harmonic transition-state theory on r²SCAN+rVV10//rev-vdW-DF2 gives the reaction Ru(CH3)Cp(CO)2* → Ru(cyclo[CCHCHCHCH])(CH3)(CO)2* + H* on Ru(0001) (remark: the same calculation in rev-vdW-DF2 missed its lab check on barriers; it probably has a faster way to split) a log10 of the forward rate constant in s⁻¹ (200 °C) of 12.0, a log10 of the forward rate constant in s⁻¹ (300 °C) of 12.1, a log10 of the forward rate constant in s⁻¹ (400 °C) of 12.2, a log10 of the backward rate constant in s⁻¹ (300 °C, per site at unit coverages) of -3.7 and a log10 of the reaction probability per collision from the gas (300 °C) of 0.0.